Calculated properties

| crystal | space group | system | functional | remark | result |
|---|---|---|---|---|---|
| ordered Zn0.5Cd0.5Te | P-4m2 | (001) biaxial strain, ε = +1.2% | PBEsol+D3(BJ)+U | without LO-TO splitting | highest-frequency Γ mode without LO–TO splitting 182 1/cm |
| Si4Ge5C | R3m | - | GGA-PBEsol | - | formation enthalpy 0.26 eV/atom |
| thortveitite-type indium pyrosilicate | - | - | GGA-PBEsol | - | lowest zone-centre optic mode frequency (negative when imaginary) 106.9 1/cm; average high-frequency dielectric constant 3.469 |
| LiIn7 | P-6m2 | - | GGA-PBEsol | - | formation enthalpy -0.05 eV/atom |
| AlTi2As3 | P-6m2 | - | GGA-PBE | doubtful: it includes the strain energy of another functional's geometry | formation enthalpy -0.56 eV/atom |
| MoReS3Se | P3m1 | -1.5% biaxial strain in the (0001) plane | PBE+D3(BJ) | - | mean atomic volume 17.2 Å^3/atom |
| Bi2PbZn | P4/mmm | - | GGA-PBEsol | - | density of electronic states g(E) within roughly 0.2 eV on either side of the Fermi level 0.506 states/eV per atom; Fermi velocity averaged over the Fermi surface 10.03 10⁵ m/s |
| NbGe2 | I4/mmm | - | GGA-PBE | - | density of electronic states g(E) within roughly 0.2 eV on either side of the Fermi level 0.316 states/eV per atom; Fermi velocity averaged over the Fermi surface 6.908 10⁵ m/s; shear modulus (VRH average) 114.2 GPa; Hill Young's modulus EH 269.0 GPa; elastic tensor component C11 225.7 GPa; elastic tensor component C12 112.2 GPa |
| ordered In0.5Ga0.5Te | R3m | - | r2SCAN+rVV10 | without LO-TO splitting | highest-frequency Γ mode without LO–TO splitting 249 1/cm |
| In2GeSiO7 | Cm | -3% uniaxial strain along [100], other dimensions held | GGA-PBEsol | doubtful | strain-induced change in total energy 6.673 meV atom⁻¹ |
| tungsten disulphide | - | 2D slab, +3% in-plane biaxial strain | revPBE | - | calculated band gap Eg 1.06 eV |
| Re3B | Cmcm | - | r²SCAN | - | density of electronic states g(E) within roughly 0.2 eV on either side of the Fermi level 0.533 states/eV per atom |
| α-gallia | R-3c | +2.4% axial strain in the [0001] direction | GFN1-xTB (tight binding) | - | strain-induced change in total energy 3.297 meV atom⁻¹; uniaxial stress (tension positive) 4.221 GPa |
| ordered Hf0.5Zr0.5PCl | - | 2D slab | GGA-PBEsol | doubtful | directional harmonic mean hole mass ⟨1/mh*⟩⁻¹ 1.100 m0 |
| ordered In0.5Ga0.5S | R3m | - | HSE06@PBE | - | calculated smallest direct gap 1.638 eV |
| KI | - | sheet, on the lattice of TlI | GGA-PBE | - | electron affinity 1.78 eV |
| FeB-type hafnium monosilicide | - | - | GGA-PBEsol | - | density of electronic states g(E) within roughly 0.4 eV on either side of the Fermi level 0.274 states/eV per atom |
| ordered WSe1.5S0.5 | - | 2D slab, +3% uniaxial strain along the shortest lattice vector | GGA-PBE | - | electron affinity 3.81 eV |
| ordered SnS0.25Se0.375Te0.375 | Pmm2 | - | SevenNet-0 (machine-learned potential) | - | mean atomic volume 29.9 Å^3/atom |
| NiPdGe2 | Pmn21 | -0.5% axial strain in the [001] direction | MACE-MPA-0 (machine-learned potential) | - | mean atomic volume 15.1 Å^3/atom |
| MoNbN2 | P-6m2 | (0001) biaxial strain, ε = -2% | GGA-PBEsol | - | mean atomic volume 9.9 Å^3/atom |
| RuIr | P-6m2 | - | GGA-PBE | - | mean atomic volume 14.1 Å^3/atom |
| PtHfS2Se2 | P2/m | - | PBE+D3(BJ) | - | mean atomic volume 21.5 Å^3/atom |
| ordered Ge0.75Si0.25 | P-3m1 | +0.8% axial strain in the [0001] direction | GFN1-xTB (tight binding) | - | mean atomic volume 23.8 Å^3/atom |